Simulation summary

wurtzite CuCl [P63mc], +1% biaxial strain in the (0001) plane, other dimensions held by GFN1-xTB (tight binding) → E$_{strain}$ 1.646 meV atom⁻¹, average in-plane stress (tensile positive) 1.233 GPa
klockmannite CuSe, +1.6% uniaxial strain along [0001] by PET-OMat-S (machine-learned potential) → E$_{strain}$ 1.758 meV atom⁻¹, stress along the uniaxial loading direction (positive for tension) 1.710 GPa
orthorhombic TiSnO$_4$ [Pnc2, orthorhombic], -2.4% uniaxial strain along [010], other dimensions held by PET-MAD-S 1.6 (machine-learned potential) → E$_{strain}$ 5.603 meV atom⁻¹, stress along the uniaxial loading direction (positive for tension) -6.797 GPa
HfZrC2 [R-3m], +1% biaxial strain in the (0001) plane by PET-MAD-S 1.6 (machine-learned potential) → E$_{strain}$ 3.610 meV atom⁻¹, average in-plane stress (tensile positive) 4.464 GPa
W$_2$Se$_3$S, atomically thin sheet, +1% biaxial strain in its plane by GFN1-xTB (tight binding) → E$_{strain}$ 2.384 meV atom⁻¹, mean in-plane 2D stress (positive = tensile) 1.218 N/m
MoO$_2$Br$_2$, atomically thin sheet, -0.5% biaxial strain in its plane by GGA-PBE → E$_{strain}$ 0.403 meV atom⁻¹, mean in-plane 2D stress (positive = tensile) -0.302 N/m
orthorhombic WMoC$_2$ [Pmm2, orthorhombic], +0.8% uniaxial strain along [010] by SevenNet-0 (machine-learned potential) → E$_{strain}$ 0.658 meV atom⁻¹, stress along the uniaxial loading direction (positive for tension) 2.483 GPa
CaCu2O4 [I41/a], -4.5% biaxial strain in the (001) plane, other dimensions held by MACE-MPA-0 (machine-learned potential) → E$_{strain}$ 38.93 meV atom⁻¹, average in-plane stress (tensile positive) -13.63 GPa